DFT results

DFT-r2SCAN run on HNaO₉S₂Sr₂ in P3₁21, #152 finished: Wulff-shape surface energy Σγ_hkl A_hkl/ΣA_hkl = 0.41 J m⁻², surface area fraction of the dominant form on the equilibrium crystal shape = 42 %, flatness of the Wulff construction = 1, crystal elongation from the Wulff construction = 1.99, sphericity Ψ of the equilibrium particle shape = 0.87, 5 nm particle formation energy = -2.150 eV per atom
DFT-r2SCAN run on O₆Rh₃Sr in Cmcm, #63 finished: Wulff-shape surface energy Σγ_hkl A_hkl/ΣA_hkl = 1.20 J m⁻², surface area fraction of the dominant form on the equilibrium crystal shape = 35 %, flatness of the Wulff construction = 1.4, crystal elongation from the Wulff construction = 1, sphericity Ψ of the equilibrium particle shape = 0.92, 5 nm particle formation energy = -1.280 eV per atom